Computed values

Q: What does optB88-vdW give for CaAu4Sb2 (space group #166) (remark: without LO-TO splitting)?
A: The highest Γ-point phonon frequency is 151 cm^-1.

Task: estimate the SevenNet-0 (machine-learned potential) result for LaPdIrGe2 (space group #119).
Answer: formation energy -0.8 eV atom⁻¹